First-principles data

rutile SnO2 (P42/mnm), Ca on Sn's site, charge -1, spin 1/2, about Cs symmetry by HSE -> integrated spin density summed over all Ca sites 0.00 electrons, integrated spin density summed over all O sites 1.02 electrons, integrated spin density summed over all Sn sites -0.01 electrons
β-gallium(III) oxide, F_O-Ca_Ga pair, +1 charge state, total spin 1/2, 3-coordinate O site (average O–Ga distance 1.91 Å) and 6-coordinate Ga site (average Ga–O distance 2.00 Å), approximate point group C1 by DD-PBE0 on HSE06 geometries -> integrated spin density summed over all Ca sites 0.00 electrons, integrated spin density summed over all F sites 0.00 electrons, integrated spin density summed over all Ga sites -0.01 electrons, integrated spin density summed over all O sites 1.02 electrons
wurtzite GaN (P63mc), Ca on Ga's site next to interstitial F, charge -1, spin 1/2, about C1 symmetry by DD-PBE0 on HSE06 geometries -> integrated spin density summed over all Ca sites 0.03 electrons, integrated spin density summed over all F sites 0.04 electrons, integrated spin density summed over all Ga sites -0.01 electrons, integrated spin density summed over all N sites 0.94 electrons
monoclinic ZrO2 (P21/c), Ca on Zr's site next to F on O's site, charge 0, spin 1/2, on the O site with 3 Zr at a mean 2.09 Å, about C1 symmetry by HSE (remark: this charge is never the stable one) -> integrated spin density summed over all Ca sites 0.01 electrons, integrated spin density summed over all F sites 0.00 electrons, integrated spin density summed over all O sites 1.01 electrons, integrated spin density summed over all Zr sites -0.03 electrons
monoclinic hafnia, S_O-Ca_Hf pair, +1 charge state, spin-1/2, at the O site with 3 Hf neighbors at an average distance of 2.08 Å, near-C1 symmetry by PBEsol on HSE06 geometries (remark: this charge is never the stable one) -> integrated spin density summed over all Ca sites 0.02 electrons, integrated spin density summed over all Hf sites 0.02 electrons, integrated spin density summed over all O sites 0.52 electrons, integrated spin density summed over all S sites 0.44 electrons